gas-phase dissociative ionization e⁻ + Ta(NtBu)(NEt2)3 → Ta(NtBu)(NEt2)2⁺ (rearranged) + NEt2 + 2 e⁻ by PBE0-D3(BJ)//ωB97X-D3(BJ) (remark: not checked against measurements) => thermochemical threshold energy at 0 K 9.36 eV
the gas-phase dissociative electron attachment e⁻ + GaHMe2 → GaMe2⁻ + H by B2GP-PLYP-D3(BJ)//ωB97X-D3(BJ) (remark: not checked against measurements) => thermochemical threshold energy at 0 K 2.42 eV
the gas-phase ion-pair formation e⁻ + GeEtCl3 → GeEtCl2⁺ + Cl⁻ + e⁻ by ωB97M-V//ωB97X-D3(BJ) (remark: not checked against measurements) => thermochemical threshold energy at 0 K 7.95 eV
the gas-phase ion-pair formation e⁻ + ZrF4(NCMe) → ZrF3(NCMe)⁺ + F⁻ + e⁻, NCMe: acetonitrile by B2GP-PLYP-D3(BJ)//ωB97X-D3(BJ) (remark: not checked against measurements) => thermochemical threshold energy at 0 K 8.93 eV
gas-phase negative ion formation via e⁻ + FeOBr<sub>2</sub> → FeOBr + Br⁻ by r2SCAN-D4//ωB97X-D3(BJ) (remark: not checked against measurements; the double hybrid and the other functionals disagree) => thermochemical threshold energy at 0 K -0.94 eV
the gas-phase dissociative ionization e⁻ + W(CO)(N2) → W(CO) + N2⁺ + 2 e⁻ by B2GP-PLYP-D3(BJ)//ωB97X-D3(BJ) (remark: not checked against measurements; a ground state's spin is unsure) => thermochemical threshold energy at 0 K 16.42 eV
electron-induced breakup of a free RuH<sub>2</sub>F<sub>2</sub> molecule into structurally rearranged RuH<sub>2</sub>F⁺, a neutral fluorine atom and 2 outgoing electrons by ωB97M-V//ωB97X-D3(BJ) (remark: not checked against measurements) => thermochemical threshold energy at 0 K 13.07 eV
the gas-phase dissociative ionization e⁻ + HfCl(OEt) → Hf(OEt) + Cl⁺ + 2 e⁻ by B2GP-PLYP-D3(BJ)//ωB97X-D3(BJ) (remark: not checked against measurements; the spin-orbit correction may lower a closed shell slightly too much) => thermochemical threshold energy at 0 K 18.18 eV